Calculated properties

Formula; Space group; Theory; Result
In6Fe6Y; Immm, no. 71; DFT-r2SCAN; "electrons per atom (filled shells, In 5p) 2.4; band centre from the Fermi level (filled shells, In 5p) -3.17 eV"
Ga2MnSe2S2; C2, no. 5; DFT-r2SCAN; calculated band gap 2.37 eV